According to DFT (r2SCAN), the (110) surface of LaBiGa2O6 (space group Cmc21) has a surface energy of 1.13 J/m².
According to DFT (r2SCAN), a (11-22)-oriented Al4V2O9 surface (space group #165) has a surface energy of 1.77 J/m².
At the r2SCAN+rVV10 level, the (0001) surface of MoHg6As7P7 (space group R3) shows a surface energy of 0.22 J/m².
According to r2SCAN+rVV10, a (210)-oriented SnTe3 surface (space group #123) has a surface energy of 0.33 J/m².
According to r2SCAN+U, a (110)-oriented CoTiTaO6 surface (space group #102) (without spin polarization) has a surface energy of 1.10 J/m².
At the r2SCAN+rVV10 level, a (10-11)-oriented alpha-Na2S2 surface (space group #189) shows a surface energy of 0.46 J/m².
At the DFT (r2SCAN) level, a (0001)-oriented Zr13Nb6C18O2 surface (space group #166) shows a surface energy of 0.15 J/m².
According to DFT (r2SCAN), a (102)-oriented AgMnS2 surface (space group #122) has a surface energy of 0.48 J/m².
At the DFT (r2SCAN) level, a (001)-oriented ThRu2Si2 surface (space group #139) shows a surface energy of 1.65 J/m².
At the DFT (r2SCAN) level, a (114)-oriented Ac2MoO6 surface (space group #142) shows a surface energy of 0.69 J/m².
According to DFT (r2SCAN), a (023)-oriented Ba3Ca2Ge3 surface (space group #63) has a surface energy of 0.52 J/m².
At the r2SCAN+rVV10 level, a (0001)-oriented TlInS2-II surface (remark: may be polar) shows a surface energy of 0.76 J/m².